{"compound": "Mn₄Fe₃Al", "space_group": "C2/m, No. 12", "method": "r2SCAN meta-GGA", "bulk modulus [GPa]": 99}
{"compound": "U₅O₄S₅", "space_group": "I4/mmm, No. 139", "method": "GGA-PBEsol", "bulk modulus [GPa]": 104}